Calculations on MnSbSiO8 (C2221) with r2SCAN+rVV10 yield a net spin moment of 0.00 μB/atom.

With r²SCAN, we obtain for Ba7LaTa15TcO48 (P3) (remark: the magnetic order is undecided) a net spin moment of 0.04 μB/atom.

Calculations on La2O6W (Fddd, #70) with r²SCAN yield a net spin moment of 0.00 μB/atom.

Calculations on Pt2Ti4N3 (P-3m1) with PBEsol yield a net spin moment of 0.00 μB/atom.

Calculations on Co2FePd3 (P4/mmm, #123) with r²SCAN (remark: the magnetic order is undecided) yield a net spin moment of 1.30 μB/atom.

Calculations on Ta3NbMn4Co8Sb8 (R3m) with r²SCAN (remark: the magnetic order is undecided) yield a net spin moment of 0.00 μB/atom.

Calculations on Ge3O8Si (P-4, #81) with r²SCAN yield a net spin moment of 0.00 μB/atom.

Calculations on LiCu15B16OSe31 (P1) with r2SCANh yield a net spin moment of 0.00 μB/atom.

With r2SCANh, we obtain for KLaMg4N12Zn12 (P312, #149) a net spin moment of 0.00 μB/atom.

With r2SCAN+rVV10, we obtain for CaY3MgInSe8 (Pmc21) a net spin moment of 0.00 μB/atom.

Calculations on Gd2W4O15 (P21/c) with r2SCAN+rVV10 (remark: the magnetic order is undecided) yield a net spin moment of 0.00 μB/atom.

Calculations on Cs2NiPd29S4 (P1, #1) with r²SCAN (remark: the magnetic order is undecided) yield a net spin moment of 0.19 μB/atom.

With r²SCAN, we obtain for OSc3 (P6_3/mcm, #193) a net spin moment of 0.00 μB/atom.

Calculations on B2BaIrRu (C2/c, #15) with r²SCAN yield a net spin moment of 0.00 μB/atom.

Calculations on Ga2GeO5 (P6/m) with r²SCAN yield a net spin moment of 0.00 μB/atom.

With r²SCAN, we obtain for CN7Ti8 (Fm-3m, #225) a net spin moment of 0.00 μB/atom.